{"formula": "NZP-type cesium zirconium phosphate", "case": "T = 600 K", "xc": "r²SCAN", "intragrain lattice thermal conductivity along a for a grain size of 100 nm [W/(m K)]": 1.2, "lattice thermal conductivity κL of an individual 100 nm crystallite along the b axis [W/(m K)]": 1.2, "single-grain lattice thermal conductivity κl (c axis, 100 nm grain) [W/(m K)]": 1.4}
{"formula": "In7Te10", "sg": "R32", "case": "at 600 K", "xc": "r²SCAN+rVV10", "intragrain lattice thermal conductivity along a for a grain size of 100 nm [W/(m K)]": 0.21, "lattice thermal conductivity κL of an individual 100 nm crystallite along the b axis [W/(m K)]": 0.21, "single-grain lattice thermal conductivity κl (c axis, 100 nm grain) [W/(m K)]": 0.32}
{"formula": "double perovskite Sr2YOsO6", "case": "T = 300 K", "xc": "r²SCAN", "intragrain lattice thermal conductivity along a for a grain size of 100 nm [W/(m K)]": 2.5, "lattice thermal conductivity κL of an individual 100 nm crystallite along the b axis [W/(m K)]": 2.4, "single-grain lattice thermal conductivity κl (c axis, 100 nm grain) [W/(m K)]": 2.6}
{"formula": "monoclinic La4N2S3", "sg": "C2/c, monoclinic", "case": "T = 300 K", "xc": "r²SCAN", "intragrain lattice thermal conductivity along a for a grain size of 100 nm [W/(m K)]": 1.1, "lattice thermal conductivity κL of an individual 100 nm crystallite along the b axis [W/(m K)]": 1.4, "single-grain lattice thermal conductivity κl (c axis, 100 nm grain) [W/(m K)]": 1.4}
{"formula": "tetragonal Ba5Sm8Mn4O21", "sg": "I4/m, tetragonal", "case": "T = 600 K", "xc": "r²SCAN+U", "intragrain lattice thermal conductivity along a for a grain size of 100 nm [W/(m K)]": 1.1, "lattice thermal conductivity κL of an individual 100 nm crystallite along the b axis [W/(m K)]": 1.1, "single-grain lattice thermal conductivity κl (c axis, 100 nm grain) [W/(m K)]": 1.5}
{"formula": "NiP2O6", "sg": "C2/c", "case": "at 300 K", "xc": "r²SCAN+U", "intragrain lattice thermal conductivity along a for a grain size of 100 nm [W/(m K)]": 4.4, "lattice thermal conductivity κL of an individual 100 nm crystallite along the b axis [W/(m K)]": 3.9, "single-grain lattice thermal conductivity κl (c axis, 100 nm grain) [W/(m K)]": 9.9}
{"formula": "tetragonal SnNbMoO6", "sg": "P4_2nm, tetragonal", "case": "T = 300 K", "xc": "r²SCAN+U", "intragrain lattice thermal conductivity along a for a grain size of 100 nm [W/(m K)]": 11, "lattice thermal conductivity κL of an individual 100 nm crystallite along the b axis [W/(m K)]": 11, "single-grain lattice thermal conductivity κl (c axis, 100 nm grain) [W/(m K)]": 11}
{"formula": "monoclinic ordered Mg0.5Cd0.5Se", "sg": "Cm, monoclinic", "case": "T = 300 K", "xc": "r²SCAN+rVV10", "intragrain lattice thermal conductivity along a for a grain size of 100 nm [W/(m K)]": 2.1, "lattice thermal conductivity κL of an individual 100 nm crystallite along the b axis [W/(m K)]": 3.4, "single-grain lattice thermal conductivity κl (c axis, 100 nm grain) [W/(m K)]": 2.4}
{"formula": "monoclinic GaAl2Sb3", "sg": "Cc, monoclinic", "case": "T = 300 K", "xc": "r²SCAN+rVV10", "intragrain lattice thermal conductivity along a for a grain size of 100 nm [W/(m K)]": 8.7, "lattice thermal conductivity κL of an individual 100 nm crystallite along the b axis [W/(m K)]": 7.9, "single-grain lattice thermal conductivity κl (c axis, 100 nm grain) [W/(m K)]": 8.6}
{"formula": "tetragonal cadmium sulfide", "sg": "P4_2/mnm, tetragonal", "case": "T = 300 K", "xc": "r²SCAN+rVV10", "intragrain lattice thermal conductivity along a for a grain size of 100 nm [W/(m K)]": 2.6, "lattice thermal conductivity κL of an individual 100 nm crystallite along the b axis [W/(m K)]": 2.6, "single-grain lattice thermal conductivity κl (c axis, 100 nm grain) [W/(m K)]": 4.0}
{"formula": "trigonal BiMnSbO6", "sg": "P-31c, trigonal", "case": "T = 300 K", "xc": "r²SCAN+U", "intragrain lattice thermal conductivity along a for a grain size of 100 nm [W/(m K)]": 4.7, "lattice thermal conductivity κL of an individual 100 nm crystallite along the b axis [W/(m K)]": 4.7, "single-grain lattice thermal conductivity κl (c axis, 100 nm grain) [W/(m K)]": 3.4}
{"formula": "tetragonal AgInGeSe4", "sg": "I-4, tetragonal", "case": "T = 300 K", "xc": "r²SCAN+rVV10", "intragrain lattice thermal conductivity along a for a grain size of 100 nm [W/(m K)]": 1.4, "lattice thermal conductivity κL of an individual 100 nm crystallite along the b axis [W/(m K)]": 1.4, "single-grain lattice thermal conductivity κl (c axis, 100 nm grain) [W/(m K)]": 1.2}
{"formula": "tetragonal Sr2RuNbO6", "sg": "I4/m, tetragonal", "case": "T = 300 K", "xc": "r²SCAN", "intragrain lattice thermal conductivity along a for a grain size of 100 nm [W/(m K)]": 3.6, "lattice thermal conductivity κL of an individual 100 nm crystallite along the b axis [W/(m K)]": 3.6, "single-grain lattice thermal conductivity κl (c axis, 100 nm grain) [W/(m K)]": 4.3}
{"formula": "AgCrZrS4", "sg": "Imma", "case": "at 600 K", "xc": "r²SCAN", "intragrain lattice thermal conductivity along a for a grain size of 100 nm [W/(m K)]": 1.1, "lattice thermal conductivity κL of an individual 100 nm crystallite along the b axis [W/(m K)]": 1.2, "single-grain lattice thermal conductivity κl (c axis, 100 nm grain) [W/(m K)]": 0.70}
{"formula": "Ca2BiMnO6", "sg": "Cmc21", "case": "at 600 K", "xc": "r²SCAN+U", "intragrain lattice thermal conductivity along a for a grain size of 100 nm [W/(m K)]": 1.0, "lattice thermal conductivity κL of an individual 100 nm crystallite along the b axis [W/(m K)]": 0.69, "single-grain lattice thermal conductivity κl (c axis, 100 nm grain) [W/(m K)]": 1.6}
{"formula": "tetragonal KPrTe4", "sg": "P4/nbm, tetragonal", "case": "T = 300 K", "xc": "r²SCAN+rVV10", "intragrain lattice thermal conductivity along a for a grain size of 100 nm [W/(m K)]": 1.3, "lattice thermal conductivity κL of an individual 100 nm crystallite along the b axis [W/(m K)]": 1.3, "single-grain lattice thermal conductivity κl (c axis, 100 nm grain) [W/(m K)]": 0.46}
{"formula": "monoclinic Y2MgZrO6", "sg": "P2_1/c, monoclinic", "case": "T = 300 K", "xc": "r²SCAN", "intragrain lattice thermal conductivity along a for a grain size of 100 nm [W/(m K)]": 2.6, "lattice thermal conductivity κL of an individual 100 nm crystallite along the b axis [W/(m K)]": 2.4, "single-grain lattice thermal conductivity κl (c axis, 100 nm grain) [W/(m K)]": 2.4}
{"formula": "monoclinic MnTi(PO4)2", "sg": "P2_1/m, monoclinic", "case": "T = 600 K", "xc": "r²SCAN+U", "intragrain lattice thermal conductivity along a for a grain size of 100 nm [W/(m K)]": 2.4, "lattice thermal conductivity κL of an individual 100 nm crystallite along the b axis [W/(m K)]": 2.5, "single-grain lattice thermal conductivity κl (c axis, 100 nm grain) [W/(m K)]": 2.4}
{"formula": "BaMn(PO4)2", "sg": "P-3", "case": "at 600 K", "xc": "r²SCAN+U", "intragrain lattice thermal conductivity along a for a grain size of 100 nm [W/(m K)]": 2.6, "lattice thermal conductivity κL of an individual 100 nm crystallite along the b axis [W/(m K)]": 2.6, "single-grain lattice thermal conductivity κl (c axis, 100 nm grain) [W/(m K)]": 1.1}
{"formula": "trigonal calcium magnesium nitride", "sg": "P-3m1, trigonal", "case": "T = 300 K", "xc": "r²SCAN", "intragrain lattice thermal conductivity along a for a grain size of 100 nm [W/(m K)]": 11, "lattice thermal conductivity κL of an individual 100 nm crystallite along the b axis [W/(m K)]": 11, "single-grain lattice thermal conductivity κl (c axis, 100 nm grain) [W/(m K)]": 9.3}
{"formula": "hexagonal CaGa2As2", "sg": "P6_3/mmc, hexagonal", "case": "T = 600 K", "xc": "r²SCAN", "intragrain lattice thermal conductivity along a for a grain size of 100 nm [W/(m K)]": 3.0, "lattice thermal conductivity κL of an individual 100 nm crystallite along the b axis [W/(m K)]": 3.0, "single-grain lattice thermal conductivity κl (c axis, 100 nm grain) [W/(m K)]": 2.1}
{"formula": "α′-aluminum hydride", "case": "T = 600 K", "xc": "r²SCAN", "intragrain lattice thermal conductivity along a for a grain size of 100 nm [W/(m K)]": 9.9, "lattice thermal conductivity κL of an individual 100 nm crystallite along the b axis [W/(m K)]": 8.4, "single-grain lattice thermal conductivity κl (c axis, 100 nm grain) [W/(m K)]": 14}
{"formula": "tetragonal MgAl2Te4", "sg": "I-4, tetragonal", "case": "T = 600 K", "xc": "r²SCAN+rVV10", "intragrain lattice thermal conductivity along a for a grain size of 100 nm [W/(m K)]": 1.5, "lattice thermal conductivity κL of an individual 100 nm crystallite along the b axis [W/(m K)]": 1.5, "single-grain lattice thermal conductivity κl (c axis, 100 nm grain) [W/(m K)]": 2.0}
{"formula": "NdCrO3", "sg": "Pnma", "case": "at 300 K", "xc": "r²SCAN+U", "intragrain lattice thermal conductivity along a for a grain size of 100 nm [W/(m K)]": 4.3, "lattice thermal conductivity κL of an individual 100 nm crystallite along the b axis [W/(m K)]": 4.7, "single-grain lattice thermal conductivity κl (c axis, 100 nm grain) [W/(m K)]": 4.6}